DFT results

Compound, Symmetry, System, Theory, Remark, Result
Hf3AuN (hafnium gold nitride), "Pm-3m, cubic", under biaxial strain of -2% in the (110) plane, rVV10, -, "density of states within about 0.2 eV of the Fermi level 0.593 states/eV per atom; energy relative to the unstrained cell 12.95 meV/atom; mean in-plane stress, positive in tension -6.067 GPa"
intermetallic AuSnBi, "I4mm, tetragonal", -, rev-vdW-DF2, -, density of states within about 0.2 eV of the Fermi level 0.423 states/eV per atom
Pd4InSn2Sb (palladium indium tin antimonide), "I4/mmm, tetragonal", -, r2SCAN+rVV10, doubtful, density of states within about 0.2 eV of the Fermi level 0.544 states/eV per atom
intermetallic InGa2, "I4/mmm, tetragonal", -, LDA, -, density of states within about 0.2 eV of the Fermi level 0.420 states/eV per atom; mean Fermi velocity 13.01 10⁵ m/s
S, "Pm-3m, cubic", -, HISS, -, density of states within about 0.2 eV of the Fermi level 0.359 states/eV per atom
intermetallic Sc3RuIr2Ga3, "P-62m, hexagonal", -, LAK, doubtful, density of states within about 0.2 eV of the Fermi level 0.731 states/eV per atom
TiNb4C4 (titanium niobium carbide), "I4/m, tetragonal", "+2% [110] uniaxial strain, lateral dimensions fixed", PBEsol, -, "density of states within about 0.2 eV of the Fermi level 0.496 states/eV per atom; energy relative to the unstrained cell 6.579 meV/atom; uniaxial stress, positive in tension 8.529 GPa"
NbRu3, I4/mmm, -2.4% uniaxial strain along [001], PBEsol, -, "density of states within about 0.2 eV of the Fermi level 1.068 states/eV per atom; mean Fermi velocity 4.406 10⁵ m/s; energy relative to the unstrained cell 7.005 meV/atom; uniaxial stress, positive in tension -6.151 GPa"
intermetallic Co3CuAl3, "R3m, rhombohedral", -, HSE06, -, density of states within about 0.2 eV of the Fermi level 0.327 states/eV per atom; spin polarisation near the Fermi level -29.04 %; largest spin moment on one atom 2.056 μB
HfNbInC (hafnium niobium indium carbide), "P-3m1, trigonal", -, r2SCAN, -, density of states within about 0.2 eV of the Fermi level 0.282 states/eV per atom; shear modulus (Hill average) 105.0 GPa; Young's modulus (Hill average) 256.5 GPa; elastic constant C11 302.8 GPa; elastic constant C12 76.25 GPa; elastic constant C13 87.20 GPa
intermetallic Ag2PdAl3, "P3m1, trigonal", -, r2SCAN-L, doubtful, density of states within about 0.2 eV of the Fermi level 0.296 states/eV per atom
Zr2S, P63/mmc, at 10 GPa, WC, -, density of states within about 0.2 eV of the Fermi level 0.449 states/eV per atom
Zr6SiSb2, P-62m, -, WC, -, density of states within about 0.2 eV of the Fermi level 0.454 states/eV per atom
Ni6AlTe2 (nickel aluminum telluride), "I4mm, tetragonal", uniaxially strained by +3% along [001], vdW-DF, -, density of states within about 0.2 eV of the Fermi level 0.592 states/eV per atom
In2PAs, P4/mmm, -, vdW-DF3-opt2, -, density of states within about 0.2 eV of the Fermi level 0.549 states/eV per atom; mean Fermi velocity 6.697 10⁵ m/s
intermetallic MgIr2Pb2, "Pmmn, orthorhombic", same cell size and shape as MgIr2Sn2, r2SCAN+rVV10+SOC, -, density of states within about 0.2 eV of the Fermi level 0.403 states/eV per atom
PtCu, C2, -3.6% biaxial strain in the (100) plane, r2SCAN+rVV10, "doubtful: the average over energy may be far from the value at the Fermi level itself, and can even change the other way", density of states within about 0.2 eV of the Fermi level 0.598 states/eV per atom
Hf2ZrSe3Te3, P3m1, on the lattice of Hf2TiSe3Te3, r2SCAN+rVV10, -, density of states within about 0.2 eV of the Fermi level 0.204 states/eV per atom
In3GaP4 (indium gallium phosphide), "R-3m, rhombohedral", at p = 3 GPa, PBEsol, doubtful, density of states within about 0.2 eV of the Fermi level 0.459 states/eV per atom
intermetallic CrPd2Ag, "P4/mmm, tetragonal", at p = 16 GPa, HSE06, -, density of states within about 0.2 eV of the Fermi level 0.404 states/eV per atom; spin polarisation near the Fermi level 52.06 %; largest spin moment on one atom 3.683 μB
Hf3NSb, "Pm-3m, cubic", -, r2SCAN, -, density of states within about 0.2 eV of the Fermi level 1.260 states/eV per atom
intermetallic Ni2Cu2InBi, "P-6m2, hexagonal", -, WC, -, density of states within about 0.2 eV of the Fermi level 0.317 states/eV per atom
Cs2RbNbOF5, I4mm, +2% biaxial strain in the (100) plane, r2SCAN, -, "density of states within about 0.2 eV of the Fermi level 0.554 states/eV per atom; energy relative to the unstrained cell 2.088 meV/atom; mean in-plane stress, positive in tension 0.956 GPa"
intermetallic LaPd4Zn, "Cmmm, orthorhombic", -, PBEsol, -, density of states within about 0.2 eV of the Fermi level 0.384 states/eV per atom
Ta3WS6 (tantalum tungsten sulfide), "R3, rhombohedral", "+2.4% [11-20] uniaxial strain, lateral dimensions fixed", MS-PBEl, -, density of states within about 0.2 eV of the Fermi level 0.536 states/eV per atom
intermetallic Nb3Au2, "I4/mmm, tetragonal", uniaxially strained by +1.5% along [001], LAK, -, density of states within about 0.2 eV of the Fermi level 0.663 states/eV per atom
intermetallic Ag2CuIn2, "C2/m, monoclinic", -, WC, -, density of states within about 0.2 eV of the Fermi level 0.295 states/eV per atom
Ca2Ir3As4 (calcium iridium arsenide), "P4mm, tetragonal", uniaxially strained by +0.75% along [001], r2SCAN, doubtful, density of states within about 0.2 eV of the Fermi level 0.367 states/eV per atom
Al4AsN2Sb, "P3m1, trigonal", at p = 15 GPa, PBEsol, -, density of states within about 0.2 eV of the Fermi level 0.245 states/eV per atom
LuFe2CoC (lutetium iron cobalt carbide), "P4/mmm, tetragonal", same cell size and shape as ScFe2CoC, r2SCAN+rVV10, -, density of states within about 0.2 eV of the Fermi level 0.930 states/eV per atom; spin polarisation near the Fermi level -37.50 %; largest spin moment on one atom 2.049 μB
NiAs-type PtBi, P63/mmc, -, HISS+SOC, -, density of states within about 0.2 eV of the Fermi level 0.408 states/eV per atom; mean Fermi velocity 9.399 10⁵ m/s
NbWMo6, P4/mmm, -, MS-B86bl, -, density of states within about 0.2 eV of the Fermi level 0.498 states/eV per atom